Formula	Case	Functional	Remark	Log10 of the equilibrium fractional coverage by the intact molecule, ignoring reactions (250 °C)
amorphous SiO₂ with 4.1 OH/nm²	tricarbonyl(trimethylenemethane)ruthenium adsorbed on a full inhibitor layer of trimethoxy(phenyl)silane (bound by SiPh(OMe)3 + H* → SiC8H11O2* + CH4O; 2.1 per nm²), 1.45 nm² cell, gas at 10 Pa	transition-state theory on HSE06-D3(BJ)//r2SCAN+rVV10	not checked against measurements; one patch of a glass that a learned potential made; the slab has a lower form; with estimated vibrations	-7.8